Simulation summary

1. amorphous In-Zn oxide (In:Zn = 5:1), In atom (bonded to 5 O at 2.08 to 2.20 Å), defect-free, quenched sample 6: r2SCAN (remark: such values missed their lab check, which had only other elements; a learned potential made the glass) ¹¹⁵In C_Q 222 MHz, asymmetry parameter of the nuclear quadrupole interaction 0.78
2. amorphous In-Ga-Zn oxide (In:Ga:Zn = 3:1:1), In atom (bonded to 5 O; 3.88 Å from the defect) at an O vacancy with one H 2.9 Å away (charge -1; as H on metal; the missing O was bonded to 2 In, 1 Ga and 1 Zn; the metals nearest to the vacant site are Ga at 1.4 Å, In at 2.0 Å, In at 2.2 Å, Zn at 2.4 Å and Ga at 3.2 Å): HSE06 on r²SCAN geometries (remark: such values missed their lab check, which had only other elements; a learned potential made the glass; the structure isn't a minimum in HSE06; it may ionize in a larger cell; metals trap two of the electrons, and in HSE06 such forms are almost never as stable as charge +1) ¹¹⁵In C_Q 326 MHz
3. amorphous In-Ga-Zn oxide (In:Ga:Zn = 2:1:1), In atom (bonded to 4 O; to 5 O without the defect; 2.12 Å from the defect) at an O vacancy (charge 0; the missing O was bonded to 3 In and 1 Zn; nearest metals Zn at 1.5 Å, In at 2.1 Å, In at 2.1 Å, In at 2.6 Å and In at 3.5 Å): LAK on r²SCAN geometries (remark: such values missed their lab check, which had only other elements; a learned potential made the glass; it may ionize in a larger cell) ¹¹⁵In C_Q 231 MHz
4. amorphous In-Ga-Zn oxide (In:Ga:Zn = 3:2:1), In atom (bonded to 5 O at 2.07 to 2.29 Å), defect-free, quenched sample 3: r2SCAN (remark: such values missed their lab check, which had only other elements; a learned potential made the glass) ¹¹⁵In C_Q 220 MHz, asymmetry parameter of the nuclear quadrupole interaction 0.75
5. amorphous phase of In-Ga-Zn-O with 1:1:2 cation stoichiometry, In atom (bonded to 6 O; 3.74 Å from the defect) at an O vacancy (charge 0; the missing O was bonded to 1 In, 1 Ga and 2 Zn; nearest metals Zn at 1.8 Å, In at 1.9 Å, Zn at 1.9 Å, Ga at 2.5 Å and Zn at 3.4 Å): r2SCAN (remark: such values missed their lab check, which had only other elements; a learned potential made the glass) ¹¹⁵In C_Q 159 MHz, asymmetry parameter of the nuclear quadrupole interaction 0.34
6. amorphous InGaO_x (In/Ga = 2/1), In atom (neighbours O at 1.99, 2.04, 2.08 and 2.14 Å; nearest metal Ga at 3.19 Å; 2.4 Å from the defect) at an O vacancy (charge +2; the missing O was bonded to 2 In and 1 Ga; nearest metals Ga at 2.1 Å, In at 2.3 Å, In at 2.4 Å, In at 3.4 Å and In at 3.6 Å): r2SCAN (remark: such values missed their lab check, which had only other elements; a learned potential made the glass) ¹¹⁵In C_Q 337 MHz, asymmetry parameter of the nuclear quadrupole interaction 0.72
7. amorphous phase of In-Ga-Zn-O with 10:1:1 cation stoichiometry, In atom (bonded to 5 O; 3.98 Å from the defect) at interstitial H (charge -1; as H on metal; nearest metals Zn at 1.9 Å, Ga at 2.0 Å, In at 2.1 Å, In at 3.1 Å and In at 3.1 Å): HSE06 on r²SCAN geometries (remark: such values missed their lab check, which had only other elements; a learned potential made the glass; usually not the lowest form at this charge) ¹¹⁵In C_Q 172 MHz
8. amorphous In-Ga-Zn oxide (In:Ga:Zn = 2:3:1), In atom (bonded to 6 O; 3.62 Å from the defect) at interstitial H (charge -1; as a hydroxyl; nearest metals Zn at 2.4 Å, Ga at 2.6 Å, In at 2.7 Å, In at 2.8 Å and Ga at 3.0 Å): LAK on r²SCAN geometries (remark: such values missed their lab check, which had only other elements; a learned potential made the glass; it may ionize in a larger cell; metals trap two of the electrons, and in HSE06 such forms are almost never as stable as charge +1) ¹¹⁵In C_Q -239 MHz
9. amorphous InZnO_x (In/Zn = 1/1), In atom (bonded to 6 O at 2.07 to 2.33 Å), defect-free, quenched sample 5: r2SCAN (remark: such values missed their lab check, which had only other elements; a learned potential made the glass) ¹¹⁵In C_Q -213 MHz, asymmetry parameter of the nuclear quadrupole interaction 0.81
10. glassy In₂O₃, In atom (neighbours O at 2.10, 2.10, 2.31, 2.32 and 2.48 Å; H at 1.85 Å; nearest metal In at 3.25 Å; 1.85 Å from the defect) at an O vacancy holding one H (charge +1; as H on metal; the missing O was bonded to 4 In; nearest metals In at 2.3 Å, In at 2.4 Å, In at 2.5 Å, In at 2.5 Å and In at 3.0 Å): LAK on r²SCAN geometries (remark: such values missed their lab check, which had only other elements; a learned potential made the glass; the sign means little, as η is near 1) ¹¹⁵In C_Q 262 MHz, asymmetry parameter of the nuclear quadrupole interaction 0.87
11. amorphous InZnO_x (In/Zn = 1/5), In atom (bonded to 5 O; 3.15 Å from the defect) at interstitial H (charge -1; as H on metal; nearest metals Zn at 1.6 Å, In at 1.9 Å, Zn at 2.2 Å, Zn at 3.1 Å and In at 3.2 Å): HSE06 on r²SCAN geometries (remark: such values missed their lab check, which had only other elements; a learned potential made the glass; usually not the lowest form at this charge; includes a lasting rearrangement of the glass) ¹¹⁵In C_Q -180 MHz
12. amorphous InZnO_x (In/Zn = 2/1), In atom (bonded to 6 O; 2.69 Å from the defect) at interstitial H (charge -1; as a hydroxyl; nearest metals In at 2.4 Å, In at 2.7 Å, In at 2.7 Å, In at 2.8 Å and Zn at 2.8 Å): r2SCAN (remark: such values missed their lab check, which had only other elements; a learned potential made the glass; the structure isn't a minimum in HSE06; it may ionize in a larger cell; metals trap two of the electrons, and in HSE06 such forms are almost never as stable as charge +1) ¹¹⁵In C_Q -198 MHz, asymmetry parameter of the nuclear quadrupole interaction 0.68
13. amorphous InGaO_x (In/Ga = 1/5), In atom (with a share of the trapped electrons; neighbours O at 2.07, 2.18, 2.23 and 2.50 Å; nearest metal Ga at 2.60 Å; 3.67 Å from the defect) at interstitial H (charge -1; as a hydroxyl; nearest metals Ga at 2.6 Å, In at 2.7 Å, Ga at 2.8 Å, Ga at 2.9 Å and Ga at 3.2 Å): r2SCAN (remark: such values missed their lab check, which had only other elements; a learned potential made the glass; metals trap two of the electrons, and in HSE06 such forms are almost never as stable as charge +1; includes a lasting rearrangement of the glass) ¹¹⁵In C_Q -403 MHz, asymmetry parameter of the nuclear quadrupole interaction 0.21
14. amorphous In-Ga-Zn oxide (In:Ga:Zn = 2:1:3), In atom (bonded to 5 O at 2.04 to 2.30 Å), defect-free, quenched sample 7: r2SCAN (remark: such values missed their lab check, which had only other elements; a learned potential made the glass) ¹¹⁵In C_Q 396 MHz, asymmetry parameter of the nuclear quadrupole interaction 0.38
15. amorphous In-Ga oxide (In:Ga = 1:1), In atom (bonded to 5 O; 3.44 Å from the defect) at interstitial H (charge -1; as a hydroxyl; nearest metals Ga at 2.3 Å, Ga at 2.5 Å, In at 2.5 Å, In at 3.2 Å and In at 3.2 Å): LAK on r²SCAN geometries (remark: such values missed their lab check, which had only other elements; a learned potential made the glass; metals trap two of the electrons, and in HSE06 such forms are almost never as stable as charge +1; includes a lasting rearrangement of the glass) ¹¹⁵In C_Q 197 MHz
16. amorphous In-Ga oxide (In:Ga = 3:1), In atom (bonded to 5 O; 3.91 Å from the defect) at interstitial H (charge +1; as a hydroxyl; nearest metals In at 2.4 Å, In at 2.6 Å, In at 2.6 Å, In at 2.8 Å and In at 2.9 Å): LAK on r²SCAN geometries (remark: such values missed their lab check, which had only other elements; a learned potential made the glass) ¹¹⁵In C_Q 258 MHz